DFT results

CuSe2 (P63/mmc), (10-10) surface, 9.8 Å film by LDA => work function 5.31 eV
InCuAuY(110) surface (F-43m, no. 216), film thickness 4.8 Å by r2SCAN => work function 3.73 eV
La2AsSe(001) surface (I41/amd, no. 141), film thickness 12.1 Å by r2SCAN (remark: doubtful) => work function 2.59 eV
InCuAgHf(110) surface (F-43m, no. 216), film thickness 13.8 Å by LDA (remark: doubtful: the cells may differ in a second way, such as a distortion that only some of them made, so their differences needn't come from the stated change) => work function 4.56 eV